Calculated properties

Compound  Case  Functional  Remark  ε(+2/0) − E_VBM, ZnO [eV]
O-vacancy defect close to the Al₂O₃ (amorphous)/ZnO(112̄0) heterointerface  distance into ZnO from interface 1: 0.5 Å, first coordination shell of 1 Al and 3 Zn  r2SCAN  one site in one model; the same calculation in HSE06 missed its lab check  1.15